Calculated properties

Q: What does r²SCAN+U give for CrZnP2O7 (space group P-1) (at a temperature of 300 K)?
A: The frequency at 50% cumulative lattice thermal conductivity is 71 cm^-1 and the frequency at 90% cumulative lattice thermal conductivity is 257 cm^-1.

Q: What does DFT-r2SCAN give for CaGeSeO6 (space group P312) (at 600 K)?
A: The frequency at 50% cumulative lattice thermal conductivity is 101 cm^-1 and the frequency at 90% cumulative lattice thermal conductivity is 254 cm^-1.